bare Cu(100) surface, surface Cu atom (bonded to 8 Cu, and to 2 C and Co of the adsorbate; 0.1 Å above the adsorbate-free surface's top heavy atom) beside the adsorbed product of the step CoCp(CO)2 → Co(C5H5)(CO)* + CO*, adsorbed at a surface density of 0.99 × 10¹⁴ per cm² by r2SCAN+rVV10 (remark: the product may have lower forms) => lower end of the Cu–Cu bond-length range 2.50 angstrom, maximum Cu–Cu bond length 2.61 angstrom, shortest surface–adsorbate Cu–C distance 2.31 angstrom, longest Cu–C bond length to the adsorbate 2.45 angstrom, Cu–Co bond length to the adsorbate 2.49 angstrom
TaB2 (tantalum boride) (P6/mmm, hexagonal), antimony diffusing by the vacancy mechanism, substitutional on the Ta site, paired with V_Ta by DFT (r2SCAN) => QTAIM charge of Sb in the ground-state configuration 0.98 e, m_Sb, lowest-energy state 0 μ_B, defect-induced volume change upon relaxation, lowest-energy state 4.5 Å^3, shortest Sb–B interatomic distance in the most stable configuration 2.28 angstrom, shortest Sb–Ta interatomic distance in the most stable configuration 2.93 angstrom
isolated slab with 8 metal-atom layers built from bulk ferroelectric Pca21 Hf0.5Zr0.5O2 in the (011) orientation, polarization along c, alternating Hf and Zr planes, 2 F⁻ adsorbed on the positive surface and as many O replaced by F on the negative surface per 37 Å² cell by LDA on r2SCAN+rVV10 geometries (remark: not checked against measurements; includes the effect of the field from its faces' net charge; it may have no barrier to the lower form; only metastable) => surface excess energy per unit area, averaged over the top and bottom surfaces and referenced to the crystal and free HF and H2O at 0 K 0.737 J m-2, ΔE vs. bulk m-phase (P21/c) and free HF and H2O at 0 K 258.8 meV per cation
cubic Dy2O3, platinum in an interstitial position by r2SCAN with HSE06 band edges (remark: a lower state may be missing; spin-orbit coupling matters here, and is left out; less sure for a partly filled d or f shell; the host's gap may be too narrow) => ε(2+/0) − Ev 2.38 eV, Ec − ε(2+/0) 3.07 eV, ε(0/2-) − Ev 3.82 eV, Ec − ε(0/2-) 1.63 eV
amorphous oxide of In and Ga in the atomic ratio 2:1, O atom (bonded to 1 In and 2 Ga; to 2 In and 2 Ga without the defect; 2.84 Å from the defect) at an O vacancy (charge +2; the missing O was bonded to 1 In and 2 Ga; nearest metals Ga at 2.1 Å, In at 2.2 Å, Ga at 2.6 Å, Ga at 2.8 Å and In at 3.6 Å) by DFT (r2SCAN) (remark: such values missed their lab check; a learned potential made the glass; includes a lasting rearrangement of the glass) => ¹⁷O quadrupolar coupling constant C_Q 5.01 MHz, EFG asymmetry parameter η 0.46
non-crystalline ZrO2, one triplet O2 molecule, guest in the most stable position of one cell, its centre 1.92 Å from the nearest atom of the empty glass, nearest guest–host pair O–Zr at 2.37 Å by r2SCAN on r2SCAN+rVV10 geometries (remark: not checked against measurements; a learned potential made the glass; the search can miss sites where the gas takes an electron or reacts) => gas insertion energy E_ins (w.r.t. the free gas, negative for binding) 1.13 eV
clean Si(100)-p(2×2) with buckled dimers, band of the Si-Cl stretch of Cl bonded to Si (one mode per cell) at the reacting site after the step SiMe3Cl → SiMe3* + Cl*, computational cell 1.2 nm² in area by rev-vdW-DF2 (remark: the product may have lower forms) => ⟨d⟩ of the stretching bonds 2.111 angstrom
wurtzite GaN (P63mc), Ca on Ga's site next to P on N's site, in its lowest form at each charge by DD-r2SCAN (remark: not checked against measurements) => relaxation volume of the defect with charge 0 24.2 Å^3, rate of change of formation energy with (001) in-plane biaxial tensile strain at charge 0 -662 meV/%, slope of defect formation energy vs. axial tensile strain, uniaxial stress in the [100] direction, q = 0 -223 meV/%
an extra C atom in amorphous WN, in one cell, at the highest saddle of the easiest endless path, with nearby atoms N 1.37, W 2.01, W 2.02, W 2.32 Å away, without zero-point energy by PBEsol on rescaled r2SCAN geometries (remark: not checked against measurements; a lower path may have been missed; for H in metallic glasses such barriers are mostly above the measured ones; a learned potential made the glass) => Ea,perm per atom (diamond reference) 3.60 eV
a 2-atom Au cluster on bare RuO2(110), lowest form found, unreacted with the surface by r2SCAN+rVV10 (remark: this method missed its lab check; the slab's magnetism may be an artefact) => cluster binding energy per atom vs. separated adatoms on the surface (positive = bound) 0.86 eV, E_detach (one atom to an isolated adatom) 1.72 eV, energy per atom above the bulk-metal reference 1.08 eV, binding energy per atom relative to free atoms (positive = bound) 2.74 eV
aqueous complex formation ([Ba(H2O)9]^2+ + H2PO4^- = [Ba(H2PO4)(H2O)8]^+ + H2O), ligand, in any protonation state: phosphate by ωB97M-V/SMD//B3LYP-D4 with no outer waters (remark: this method missed its lab check; the method's mean absolute error on like measurements is 9.3 log units) => binding constant expressed as log10 K at 25 °C -0.7, ΔG° of reaction at 25 °C 3.9 kJ mol⁻¹
amorphous oxide of Ga and Zn in the atomic ratio 2:1, O atom (bonded to 3 Ga at 1.84 to 1.93 Å), undefected host, quenched structure no. 8 by LAK on r2SCAN geometries (remark: such values missed their lab check; a learned potential made the glass) => ¹⁷O quadrupolar coupling constant C_Q 4.70 MHz
the reaction Co(tmeda)Cl2(g) + H2O(g) → Co(s) + tmeda(g) + 1/2 O2(g) + 2 HCl(g), tmeda: tetramethylethylenediamine by rev-vdW-DF2 (remark: this method missed its lab check, putting depositions too far uphill) => reaction energy from total electronic energies 3.02 eV, thermodynamic driving force as ΔG of reaction at 200 °C, each gas at 1 bar 1.80 eV, thermodynamic driving force as ΔG of reaction at 300 °C, each gas at 1 bar 1.61 eV, thermodynamic driving force as ΔG of reaction at 400 °C, each gas at 1 bar 1.41 eV
the reaction Rh(CH2CHCH2)(CO)2* → Rh(CH2CHCH)(CO)2* + H* on Rh(211) precovered with 11.2 H per nm², 1.07 nm² cell by harmonic transition-state theory on r2SCAN+rVV10//rev-vdW-DF2 (remark: the same calculation in rev-vdW-DF2 missed its lab check on clean surfaces' barriers; the layer rearranges into a higher form than its reference, and a lower one may exist; the slab's lower magnetic state isn't used; may be too fast, as any rise to the separated fragments isn't counted) => log10 of the forward rate constant in s⁻¹ at 200 °C 7.3, log10 of the forward rate constant in s⁻¹ at 300 °C 8.3, log10 of the forward rate constant in s⁻¹ at 400 °C 9.1, log10 of the reactive sticking coefficient at 300 °C, neglecting site blocking by the layer 0.0
the gas-phase ligand exchange SiHCl3 + In(CH3)3 → SiCl3CH3 + InH(CH3)2 by ωB97M-V//ωB97X-D3(BJ) => κ_Eckart (highest TS, 100 °C) 1, κ_Eckart (highest TS, 200 °C) 1, κ_Eckart (highest TS, 300 °C) 1, κ_Eckart (highest TS, 400 °C) 1
amorphous InGaZnO_x (In/Ga/Zn molar ratio 1/3/6), O atom (bonded to 2 Ga and 1 Zn; 3.47 Å from the defect) at interstitial H (charge -1; as H on metal; nearest metals Ga at 1.6 Å, Ga at 2.0 Å, Ga at 2.9 Å, In at 3.0 Å and Zn at 3.3 Å) by DFT (r2SCAN) (remark: not checked against measurements; a learned potential made the glass; usually not the lowest form at this charge; without the cell's charged background, about 0.2 eV higher per unit of positive charge; with the core hole its sign may differ) => initial-state oxygen 1s core-electron binding energy minus its mean value in the film without defects 0.37 eV, initial-state O 1s core-level binding energy shift relative to the same atom in the defect-free structure -0.08 eV